Ta2MoWN4 in Amm2 by RPA@r2SCAN => ΔE_mix vs. P6̄m2 Mo₃WN₄ and P6̄m2 Ta₃WN₄ -0.758 meV per atom